Calculated properties

According to GFN1-xTB (tight binding), B3N2P in Imm2 (+1.2% biaxial strain in the (100) plane) has a lowest optical phonon at the zone centre (negative if imaginary) of 351.5 cm⁻¹.